Simulation summary

We ran r²SCAN+rVV10 on BiCl₃ bound to hydroxylated α-Al₂O₃(0001), areal density of bridging OH 15.3/nm² (coverage 0.73 per nm², intact) and found that its shortest Bi_ads–O_surf bond distance is 2.45 angstrom, its minimum H-bond length, surface O-H···Cl (H···acceptor distance) is 2.12 angstrom and its largest Δr(Bi–Cl) upon adsorption is 0.282 angstrom.
When the complex formed by a magnesium-on-silicon substitution and a vacancy on the nitrogen sublattice in β-silicon nitride (charge -2, spin 1/2, on the N site with 3 Si at a mean 1.73 Å, about Cs symmetry, nucleus: N with 3 Si at 1.72 to 1.78 Å, 1.78 Å from the atom with the most spin) is calculated with DD-PBE0 on HSE06 geometries, the ¹⁴N isotropic hyperfine coupling constant is 7.93 MHz, the dipolar hyperfine coupling T of ¹⁴N (A∥ = A_iso + 2T) is 0.62 MHz, the e²Qq/h (¹⁴N) is -2.37 MHz and the net unpaired spin inside the atomic Voronoi polyhedron is 0.011 electrons.
We ran DFT (r2SCAN) on a free-standing (110) slab, 3.04 nm thick, of NiAl (nickel monoaluminide) [No. 221] (15 atomic layers, with 8.6 O atoms/nm² adsorbed in an ordered layer on the top face, 300 K, current along [001], by projection on atomic spheres) and found that its ballistic conductance projected onto layer 6 from the top (Al + Ni), normalized to the total is 6.7 %, its ballistic conductance projected onto layer 7 from the top (Al + Ni), normalized to the total is 6.8 %, its ballistic conductance projected onto layer 8 from the top (Al + Ni), normalized to the total is 6.5 %, its ballistic conductance projected onto layer 9 from the top (Al + Ni), normalized to the total is 6.7 %, its ballistic conductance projected onto layer 10 from the top (Al + Ni), normalized to the total is 6.8 % and its ballistic conductance projected onto layer 11 from the top (Al + Ni), normalized to the total is 6.4 %.
When the reaction Ru(C2H5)Cp(CO)2(g) + 16/3 O3(g) → Ru(s) + 9 CO2(g) + 5 H2(g) is calculated with r²SCAN+rVV10//rev-vdW-DF2 (remark: this method missed its lab check, putting depositions too far uphill), the reaction energy (electronic) is -40.99 eV, the reaction Gibbs energy at 200 °C with all gaseous species at partial pressures of 1 bar is -46.04 eV, the reaction Gibbs energy at 300 °C with all gaseous species at partial pressures of 1 bar is -46.97 eV and the reaction Gibbs energy at 400 °C with all gaseous species at partial pressures of 1 bar is -47.89 eV.
We ran transition-state theory on HSE06-D3(BJ)//r²SCAN+rVV10 with a ωB97M-V cluster correction on the etch step I(g) → I (on the site's own Ge), with the surface's Ge-I parted (the first reaction of I• near the Ge-Si back bond of (*Si)GeI3) on Si(111), with one H on each top Si atom (1.15 nm² cell) (remark: r2SCAN+rVV10 missed its lab check on barriers; a barrierless path may exist; another bond may react more easily; its electronic state is in doubt; semilocal DFT tends to lower or remove radicals' barriers; without the halogen atom's spin-orbit coupling) and found that its log10 of the rate per vacant site in s⁻¹ for barrier crossing from the gas phase, 1 Torr and 25 °C is -13.4, its log10 of the rate per vacant site in s⁻¹ for barrier crossing from the gas phase, 1 Torr and 250 °C is -5.9 and its log10 of the rate per vacant site in s⁻¹ for barrier crossing from the gas phase, 1 Torr and 600 °C is -1.9.
We ran scalar-relativistic r²SCAN on an isolated pair of neutral O and Mn atoms (lowest electronic state found, classical scattering by the repulsive part of the potential, by centre-of-mass energy) (remark: not checked against measurements) and found that its transport cross section at 100 eV is 1.95 Å², its transport cross section at 300 eV is 1.16 Å², its transport cross section at 1000 eV is 0.582 Å² and its transport cross section at 3000 eV is 0.247 Å².
We ran CCSD(T)//PBE0-D3(BJ) on the gas-phase reaction Ru(chd)(CO)3 → Ru(chd)(CO)2 + CO (chd: 1,3-cyclohexadiene) and found that its bond dissociation enthalpy (BDE) at 298 K is 161.9 kJ mol⁻¹.
We ran ωB97X-D3(BJ) on an intermediate species in the vapor-phase ligand exchange of WBr₅ with BH₃ producing WHBr₄ and BH₂Br (doublet, with both the old and the new bonds) and found that its W-Br bond length (bond that breaks during the reaction) is 2.56 angstrom, its W-Br MBO (bond broken on reaction) is 0.61, its B-H bond length (bond that breaks during the reaction) is 1.30 angstrom, its B-H MBO (bond broken on reaction) is 0.51, its W–H distance (bond formed in the reaction) is 1.88 angstrom and its tungsten-hydrogen bond order from Mayer analysis for the bond that the reaction forms is 0.39.
When the band of the rock of CH3 bonded to Si (the higher in wavenumber of 2 such; 3 modes per cell) at the reacting site after the step O-H* + SiMe2(NMe2)2 → O-SiMe2(NMe2)* + HNMe2 on hydroxyl-terminated monoclinic HfO₂(-111) with 2.3 terminal and 2.3 bridged OH per nm² (1.3 nm² cell) is calculated with rev-vdW-DF2 (remark: such values missed their lab check in r2SCAN+rVV10; the product may have lower forms), the harmonic band position averaged over modes with intensities as weights is 798 1/cm.
We ran ωB97X-D3(BJ) on the product complex of the gas-phase ligand exchange InCl3 + AlI3 → InCl2I + AlClI2 (singlet) and found that its In-Cl bond length (bond that breaks during the reaction) is 4.24 angstrom, its In-Cl MBO (bond broken on reaction) is 0.00, its Al-I bond length (bond that breaks during the reaction) is 4.77 angstrom, its Al-I MBO (bond broken on reaction) is 0.00, its In–I distance (bond formed in the reaction) is 2.58 angstrom and its indium-iodine bond order from Mayer analysis for the bond that the reaction forms is 1.15.
We ran PBE0-D3(BJ) on r²SCAN+rVV10 geometries on the reaction Si-Si + HF → Si-F + H-Si of one molecule with one Si-Si bond in silicon-rich hydrogenated amorphous silicon nitride (SiN:H) with 13% H (modelled as Si52N56H16) (at one 2.6 Å bond picked for a low transition state, with the attacked Si bonded to 2 N and 2 Si, and the leaving Si to 1 N and 3 Si at angles of 109°, 112° and 126° to the bond) (remark: not checked against measurements; the glass is a bond-switching model) and found that its energy of the pre-reaction complex relative to the gas-phase molecule and the bare glass is -0.65 eV.
We ran ωB97M-V//ωB97X-D3(BJ) on dissociative electron capture by gaseous AsF₂Cl to give AsF₂⁻ and atomic chlorine (remark: not checked against measurements) and found that its thermochemical threshold at 0 K is 2.32 eV.
We ran LAK on PtPb2 [I4/mcm] (r2SCAN structure) and found that its ⟨v_F⟩ is 7.90 ×10⁵ m/s.
We ran DFT (r2SCAN) on the 24 Zn atoms in amorphous InGaZnO4 (defect-free, quenched sample 2) (remark: such values missed their lab check; a learned potential made the glass) and found that its avg. ⁶⁷Zn QCC magnitude (C_Q, all sites) is 23.5 MHz and its mean abs(C_Q) of ⁶⁷Zn (21 sites, Zn–O CN = 4) is 24.9 MHz.
We ran PBE0-D3(BJ)//ωB97X-D3(BJ) on the gas-phase dissociative ionization e⁻ + SiH2(nBu) → SiH(nBu) + H⁺ + 2 e⁻ (remark: not checked against measurements) and found that its thermochemical threshold at 0 K is 16.51 eV.
When the (111) ISF in Cu (copper) [No. 225] (under 2% compressive biaxial strain in the plane) is calculated with DFT (r2SCAN) (remark: rough), the expansion normal to the fault plane is 0.01 angstrom.